Calculated properties

formula; functional; remark; result
YAlO3(110) (Pnma) on top of NaNO3(0001) (R-3c); r2SCAN+rVV10; -; "work of separation 1.00 J m⁻²; minimum distance across the interface d_min 1.99 angstrom; interface dipole Δ 0.16 eV"
F-43m InAs(100) on P4/nmm LaOF(100); r2SCAN+rVV10; -; "work of separation 0.92 J m⁻²; minimum distance across the interface d_min 2.15 angstrom; interface dipole Δ 2.07 eV"
Fe(110) (Im-3m) on top of Ge2Sb2Te5(0001) (P-3m1); r2SCAN+rVV10; this method failed a lab check: work of separation; work of separation 1.52 J m⁻²
PtGe2(010) (Pnnm) on top of ZrO2(11-1) (P21/c); r2SCAN+rVV10; this method failed a lab check: work of separation; work of separation 0.86 J m⁻²
R-3c Al2O3(0001) on P63/mmc MoTe2(0001); r2SCAN+rVV10; -; "work of separation 0.47 J m⁻²; minimum distance across the interface d_min 2.94 angstrom; interface dipole Δ 0.28 eV"
OsAl2(001) (I4/mmm) on top of AlSb(100) (F-43m); r2SCAN+rVV10; -; "work of separation 1.81 J m⁻²; minimum distance across the interface d_min 2.71 angstrom; interface dipole Δ -1.54 eV"
Co2Si(001) (Pnma) on top of CuAlO2(11-20) (P63/mmc); r2SCAN+rVV10; this method failed a lab check: work of separation; work of separation 1.49 J m⁻²
R-3m LaCuO2(01-12) on Pnma BaCu2S2(001); r2SCAN+rVV10; -; "work of separation 1.03 J m⁻²; minimum distance across the interface d_min 1.86 angstrom; interface dipole Δ -1.52 eV"